Simulation summary

Compound, Case, Functional, Remark, ¹¹⁵In NMR quadrupolar coupling parameter C_Q [MHz]
melt-quenched amorphous InGaZnO4 (quench rate 270 K/ps), "In atom (bonded to 4 O; 3.52 Å from the defect) at an O vacancy (charge 0; the missing O was bonded to 2 In, 1 Ga and 1 Zn; nearest metals Zn at 1.8 Å, In at 1.9 Å, In at 2.7 Å, Ga at 3.3 Å and Ga at 3.5 Å)", HSE06 on r²SCAN geometries, "such values missed their lab check, which had only other elements; a learned potential made the glass; includes a lasting rearrangement of the glass", -144